monoclinic (P21/c) ZrO2 with Gd on 12.5% of the cation sites, Ge on 6.25% of the cation sites and compensating vacancies on 3.12% of the O sites, stress-free, one quasi-random Zr26Gd4Ge2O62 cell; LDA (remark: not checked against measurements); mean optical permittivity 5.07
Ba-Nb co-doped m-HfO₂ (P21/c), 3.12 cat% Ba and 6.25 cat% Nb, unstressed, disorder represented by a single Hf₂₉Nb₂BaO₆₄ quasirandom cell; LDA (remark: not checked against measurements); mean optical permittivity 5.14